Calculated properties

Crystal	Space group	Theory	Calculated E_gap [eV]
monoclinic RbAuI4 (rubidium gold iodide)	P21/c	HSE06 hybrid DFT	1.82